DFT results

Compound; Symmetry; System; Theory; Remark; Substitutional energy [eV]
Al₃PAs₂; I-4m2, #119; Zn substituting for Al (Zn_{Al}) (next to 2 As and 2 P), 1-in-15 replacement; PET-OMat-S+D3(BJ) (machine-learned potential); -; 1.04
eta-Ti₄Cu₂O; -; Cd substituting for Cu (Cd_{Cu}), 1-in-8 replacement; SevenNet-l3i5 (machine-learned potential); -; 1.12
ilmenite-type CdSnO₃; -; N substituting for O (N_{O}), 1-in-24 replacement; GGA-PBEsol; -; 4.72
Sn6SiO8; I-4m2; Ti substituting for Sn, 1 in 12; SevenNet-l3i5+D3(BJ) (machine-learned potential); -; -1.58
ScZr₃Zn₈; P3m1, #156; Ta substituting for Zr (Ta_{Zr}) (next to 12 Zn and 4 Zr), 1-in-9 replacement; LDA; doubtful: it includes the strain energy of another functional's geometry; 0.71
ordered WS₁.₅Te₀.₅; -; Bi substituting for W (Bi_{W}) (next to 5 S and 1 Te) in a sheet, 1-in-12 replacement; r2SCAN+D3(BJ); -; 4.58
Rb₂Cu₂HfTe₄; C222, #21; Se substituting for Te (Se_{Te}), 1-in-16 replacement; GGA-PBEsol; -; -0.55
PuPt₅; Cm, #8; Co substituting for Pt (Co_{Pt}) (site 3 of 3), 1-in-30 replacement; GGA-PBEsol; -; 0.34
PbZrO3; Imma; Ga substituting for Pb, 1 in 8; GGA-PBEsol; -; 1.75
Cs3MnO3; P1; Rb substituting for Cs (5-fold site), 1 in 12; r2SCAN+rVV10; doubtful: it includes the strain energy of another functional's geometry; 0.07
TaCo2Al; Fm-3m; Li substituting for Al, 1 in 8; SevenNet-0 (machine-learned potential); -; 1.34
MgZr₂As₂; P4/mbm, #127; Ti substituting for Zr (Ti_{Zr}), 1-in-12 replacement; r2SCAN+SOC; doubtful: it includes the strain energy of another functional's geometry; 0.57